{"compound": "tetragonal polymorph of Hf0.25Zr0.75O2 (P42/nmc) with germanium replacing 6.25% of the host cations", "system": "stress-free, one quasi-random Zr23Hf7Ge2O64 cell", "method": "HSE06 on r2SCAN+rVV10 geometries", "remark": "not checked against measurements", "computed band gap E_g (counting any defect levels) [eV]": 5.86}